First-principles data

compound & symmetry & system & theory & remark & metastable (0/+) level relative to the valence band maximum [eV] \\
\hline
monoclinic hafnium oxide & P2$_{1}$/c, no. 14 & Mg$_{\mathrm{Hf}}$–F$_{\mathrm{O}}$ center & DFT-r2SCAN & the host may rearrange around F_O–Mg_Hf(+1) & 0.38 \\